First-principles data

At the PET-OMat-S (machine-learned potential) level, Ge at the C position (GeC) (site 1 of 3) in B₄C [Cm] (1 of 12 replaced) shows a substitutional energy of 2.1 eV.

At the HSE06 hybrid DFT level, a (010) film of Ta5Sn (about 14 Å thick ({110} on the underlying cubic axes)) shows a work function φ of 5.1 eV.

According to r2SCAN meta-GGA, the (100) surface of Fe4Pt2Pd3 [C2/m] (16.0 Å film) has a work function φ of 4.4 eV.

At the vdW-DF level, Ti at the Y position (TiY) (site 2 of 4) in Y₆PdNi [Pmc2₁] (1 of 24 replaced) (remark: doubtful: the moment doesn't fit the electron count, so bands are partly filled on this k-mesh) shows a total magnetic moment per cell of 0.679 μ_B and a largest single-site spin moment (m_max) of 1.101 μ_B.

According to BLYP, Lu substituting for Y (next to 2 Al, 10 Y and 1 Zn) in Y8ZnAl2 [P-1] (1 in 24) has a near-Fermi-level density of states (DOS, window half-width ≈ 0.4 eV) of 1.116 states/eV per atom.

At the r2SCAN+rVV10 level, the neutral H interstitial (Hᵢ) in BeCd₄SSe₄ [R3m] (simulation box of 40 atoms) shows a calculated largest Eg near the Fermi energy of 1.114 eV and a calculated E_gap (HOMO-LUMO) of 0.000 eV.

At the B1WC level, Be₂SiGePSbAs₂ [P1] (remark: doubtful: it includes the strain energy of another functional's geometry) shows a ΔE_mix vs. P1 Be₂Ge₂PSbAs₂ and P1 Be₂Si₂PSbAs₂ of -1.605 meV/atom.

According to DFT (PBEsol), a (100) slab of LaAg₂Zn₂ [I4/mmm] (4.3 Å slab) has a work function φ of 3.8 eV.

According to DFT-LDA, a (112̄0) slab of B₃P₂As [P3m1] (9.8 Å slab) has a calculated energy band gap of 0.3 eV.

According to HSE06 hybrid DFT, Al₆C₃N₂ [R3̄m] has a calculated largest Eg near the Fermi energy of 0.480 eV and a calculated E_gap (HOMO-LUMO) of 0.480 eV.

According to r2SCAN+D3(BJ), Ta4AuSiC2 [P-6m2] has a cell volume per atom of 14 Å³ per atom.

At the DFT (PBEsol) level, a (100) slab of LaTiGe [P4/nmm] (8.2 Å slab) shows an average nearest-neighbor distance ⟨dNN⟩ of 2.758 Å, a slab thickness d between the centres of the outermost atoms of 6.490 Å and a separation of the closest pair of atoms of 2.583 Å.

At the HSE06 hybrid DFT level, a neutral Sc-on-Hf antisite (next to 12 Al, 3 Hf and 1 Sc) in ScHf3Al8 [P3m1] (36-atom cell, from the pure elements) (remark: doubtful: it includes the strain energy of another functional's geometry) shows an E_f of 0.1 eV.

At the optPBE-vdW level, a (101̄0) slab of Zn₃S₂Te [P6₃mc] (10.3 Å slab) shows a valence band maximum below the vacuum level of 4.7 eV.

At the mTASK level, a (110) slab of MgScHfFe [P4mm] (10.8 Å slab) shows a work function φ of 3.3 eV.

According to r2SCAN meta-GGA, La substituting for Hf in Hf2TiGeO8 [P2/m] (1 in 4) (remark: doubtful) has a substitutional energy of 3.5 eV.